With rev-vdW-DF2, we obtain for Ru(CH2CHCH2) on Ru(0001) a minimum Ru(ads)-Ru(surf) bond distance of 2.33 Å, a d_max(Ru-C) within the adsorbate of 2.21 Å, a r(C–H) within the adsorbate of 1.09 Å and a d(C–C) in the adsorbate of 1.42 Å.